Within GGA-PBEsol, the band of the O-H stretch of weakly hydrogen-bonded OH bonded to Si (one mode per cell) at the reacting site after the step O-H* + Hf(MeCp)2Me(OMe) → O-Hf(MeCp)Me(OMe)* + MeCpH on α-cristobalite SiO2(101) with 4.9 single silanols per nm² (1.6 nm² cell) (remark: such values missed their lab check in r2SCAN+rVV10; the product may have lower forms) is found to have a harmonic wavenumber of 3588 cm-1.